DFT results

Q: What does transition-state theory on optB88-vdW//r2SCAN+rVV10 give for the reaction Ru(EtCp)(NC4H4) → C11H12NRu* + H* (by C-H scission; Ru(EtCp)(NC4H4) = (ethylcyclopentadienyl)(pyrrolyl)ruthenium) at a full inhibitor layer of butanethiol (bound by BuSH → C4H9S* + ½ H2; 6.1 per nm²), less one molecule per cell, on Cu (111), bare (1.48 nm² supercell, gas pressure 10 Pa) (remark: not checked against measurements; with estimated vibrations)?
A: The Arrhenius activation energy of the reaction from the adsorbed state at 250 °C is 3.01 eV, the decadic logarithm of the rate coefficient in s⁻¹ for reaction out of the adsorbed state at 250 °C is -15.4, the log10 of the reverse rate constant in s⁻¹ at 250 °C is 8.7 and the base-10 logarithm of the reactive sticking coefficient, 250 °C is -26.2.

Q: What does transition-state theory on rev-vdW-DF2//r2SCAN+rVV10 give for the reaction Cl* + Hf(NMe2)4 → NMe2* + HfCl(NMe2)3 (Hf(NMe2)4 = tetrakis(dimethylamido)hafnium) on Cl-terminated monoclinic HfO2(-111) (2.3 terminal and 6.9 bridging Cl nm⁻²) (1.31 nm² supercell, gas pressure 10 Pa) (remark: this method missed its lab check on sticking probabilities; a lower path may exist; includes the strain of a crowded layer)?
A: The Arrhenius activation energy of the reaction from the adsorbed state at 250 °C is 1.41 eV, the decadic logarithm of the rate coefficient in s⁻¹ for reaction out of the adsorbed state at 250 °C is -3.9, the log10 of the reverse rate constant in s⁻¹ at 250 °C is -2.8 and the base-10 logarithm of the reactive sticking coefficient, 250 °C is -18.1.

Q: What does transition-state theory on optB88-vdW//r2SCAN+rVV10 give for the reaction Ru(EtCp)2 → RuC14H17* + H* (Ru(EtCp)2 = bis(ethylcyclopentadienyl)ruthenium) at a full inhibitor layer of aniline (bound by aniline → C6H6N* + H*; 1.4 per nm²) on SiO2 (amorphous, dried, strained exposed Si, 1.4 free OH/nm²) (1.45 nm² supercell, gas pressure 10 Pa) (remark: not checked against measurements; one patch of a glass that a learned potential made; the slab has a lower form; with estimated vibrations)?
A: The Arrhenius activation energy of the reaction from the adsorbed state at 250 °C is 2.35 eV, the decadic logarithm of the rate coefficient in s⁻¹ for reaction out of the adsorbed state at 250 °C is -11.5, the log10 of the reverse rate constant in s⁻¹ at 250 °C is 3.4 and the log10(r_fwd / s⁻¹) per site at 250 °C, reverse reaction neglected is -15.0.

Q: What does transition-state theory on rev-vdW-DF2//r2SCAN+rVV10 give for the reaction W-[C4H11Si]* + MoCl5 → W-MoCl4* + [C4H11Si]Cl at a full inhibitor layer of butylsilane (bound by SiH3(nBu) → SiC4H11* + ½ H2; 4.7 per nm²) on W (110), bare (1.48 nm² supercell, gas pressure 10 Pa) (remark: not checked against measurements; from a constrained structure, not a true saddle; the adsorbed precursor is ionized, so this holds only at about one per cell; the top is only an upper limit; the top may be a constrained point on the way into the layer; with estimated vibrations)?
A: The Arrhenius activation energy of the reaction from the adsorbed state at 400 °C is 1.12 eV and the decadic logarithm of the rate coefficient in s⁻¹ for reaction out of the adsorbed state at 400 °C is 3.4.

Q: What does transition-state theory on rev-vdW-DF2//r2SCAN+rVV10 give for the reaction [C4H10N]* + Mo(CO)6 → [C4H10N]Mo(CO)5* + CO at a full inhibitor layer of butylamine (bound by BuNH2 → C4H10N* + ½ H2; 5.6 per nm²), less one molecule per cell, on bare TiN(100) (1.78 nm² cell, gas at 10 Pa) (remark: not checked against measurements; from a constrained structure, not a true saddle; with estimated vibrations)?
A: The Arrhenius activation energy of the reaction from the adsorbed state at 250 °C is 1.77 eV, the decadic logarithm of the rate coefficient in s⁻¹ for reaction out of the adsorbed state at 250 °C is -3.9, the log10 of the reverse rate constant in s⁻¹ at 250 °C is 3.5 and the base-10 logarithm of the reactive sticking coefficient, 250 °C is -22.5.

Task: estimate the transition-state theory on r2SCAN+rVV10 result for the reaction TiBr4 → TiBr4* (between the inhibitors) at a full inhibitor layer of (dimethylamino)trimethylsilane (bound by SiMe3(NMe2) → SiC5H14N* + ½ H2; 1.9 per nm²) on bare Ru(0001) (1.57 nm² cell, gas at 10 Pa) (remark: not checked against measurements; from a constrained structure, not a true saddle; the adsorbed precursor is ionized, so this holds only at about one per cell; the inhibitors move aside, over an unknown barrier; the top may be a constrained point on the way into the layer; with estimated vibrations).
Answer: Arrhenius activation energy of the reaction from the adsorbed state at 400 °C 0.10 eV, log10 of the frequency factor for reaction of the adsorbed molecule in s⁻¹ at 400 °C 12.8, decadic logarithm of the rate coefficient in s⁻¹ for reaction out of the adsorbed state at 400 °C 12.1 and log10(r_fwd / s⁻¹) per site at 400 °C, reverse reaction neglected 4.0